Calculated properties

Ru(0001)-(2×2) with 0.25 ML of O in hcp sites, surface Ru atom (bonded to O and 9 Ru, and to Cl of the adsorbate; 1.1 Å below the adsorbate-free surface's top heavy atom; one of 2 alike) beside the adsorbed product of the step HfCl4 → HfCl3* + Cl*, surface coverage 0.99 nm⁻² | r²SCAN ΔSCF on r²SCAN+rVV10 geometries (remark: its lab check passed, but had no case like this; the product may have lower forms) | ruthenium 3d5/2 electron binding energy below the Fermi level after calibration against a single experimental peak 280.10 eV | Ru 3d5/2 BE shift from the substrate signal 0.10 eV | initial-state component of the Ru 3d5/2 binding energy shift with respect to the substrate line 0.18 eV | final-state component of the Ru 3d5/2 CLS (referenced to the substrate line) -0.08 eV